LaSrPSe (R3m), neutral strontium antisite on the lanthanum site (Sr_La), supercell of 28 atoms
functional: HSE
remark: doubtful
net spin moment of the cell: 0.500 μB
largest spin moment on one atom: 0.044 μB

VNbO₅ (Pnma), manganese incorporated on the vanadium sublattice (Mn_V), 1 in every 4 substituted
functional: r²SCAN
remark: doubtful
substitution energy: 4.0 eV